Calculated properties

| formula | symmetry | system | functional | remark | result |
|---|---|---|---|---|---|
| Cd₃Se₂Te₃Zn₂ | Cm | - | vdW-DF-cx+U | - | calculated E_gap 0.6 eV |
| Ir₃Mo₂Rh₃ | P6̄m2 | Nᵢ⁰ center, 24-atom supercell, referenced to the pure elements | PET-OMAD-S (machine-learned potential) | - | formation energy 1.9 eV |
| ScNbSi | P4/nmm | (100) surface, 3.8 Å film | MVS | - | electron work function 3.3 eV |
| ordered CaBr₁.₅Cl₀.₅ | Pm | Bi(Ca) center (next to 5 Br and 1 Cl), 1/8 substitution | DFT-PBEsol | - | total spin magnetic moment of the cell 1 μ_B; maximum spin magnetic moment on a single atom 0.308 μ_B |
| HfSe₆TaZr | - | Ta(Hf)⁰ center in a sheet, 36-atom supercell, referenced to the pure elements | r2SCAN-L | doubtful: it includes the strain energy of another functional's geometry | formation energy 1.8 eV |
| Ag₂In₄LaPd | R3̄m | V(In)⁰ center (4-fold site), supercell of 32 atoms | DFT-r2SCAN | - | DOS within ~0.4 eV of E_F 0.428 states/eV per atom |
| FeNiRh₄ | Pm | - | MACE-MPA-0 (machine-learned potential) | - | V/N 13 Å3/atom |
| Cs5H4Br | C2/m | neutral Cs vacancy (next to 6 H), 30-atom cell, from the pure elements | PBEsol+D3(BJ) | doubtful: it includes the strain energy of another functional's geometry | formation energy 3.0 eV |
| C15 NbCr2 | Fd-3m | Cd substituting for Cr, 1 in 16 | OFR2 | - | DOS within ~0.4 eV of E_F 0.950 states/eV per atom |
| Ta2WSn | Ama2 | - | DFT-HSE06 | - | calculated E_gap 0.0 eV |
| Al2B3P4As | R3m | (11-20) surface, 5.2 Å film | r2SCAN+D4 | doubtful: the cells may differ in a second way, such as a distortion that only some of them made, so their differences needn't come from the stated change | conduction band minimum below the vacuum level 5.1 eV |
| Ru2Ni7PtPd2 | I4mm | - | DFT-PBEsol | - | compression modulus 243 GPa |